First-principles data

[r2SCAN+rVV10] clean W(110) surface, reaction Hf(NEtMe)4 → C12H31HfN4* + H* (by C-H scission; Hf(NEtMe)4 = tetrakis(ethylmethylamido)hafnium) at a full inhibitor layer of aniline (bound by aniline → C6H6N* + ½ H2; 2.7 per nm²), less one molecule per cell,, 1.48 nm² cell (remark: not checked against measurements): ΔE, separated reactants → adsorbed products = -1.77 eV
[transition-state theory on optB88-vdW//r2SCAN+rVV10] clean Cu(111) surface, reaction Ru(tmm)(CO)3 → C7H5O3Ru* + H* (by C-H scission; Ru(tmm)(CO)3 = tricarbonyl(trimethylenemethane)ruthenium), 0.88 nm² cell, gas at 10 Pa (remark: r2SCAN+rVV10 missed its lab check on sticking probabilities; a lower, reacted state exists): Arrhenius activation energy of the reaction from the adsorbed state at 250 °C = 0.65 eV, log k (base 10, k in s⁻¹) for the surface reaction from the adsorbed state at 250 °C = 7.6, log10(k_−1/s⁻¹) for the reverse step at 250 °C = 9.3, log10 of the probability of reaction per gas-surface collision at 250 °C = -9.5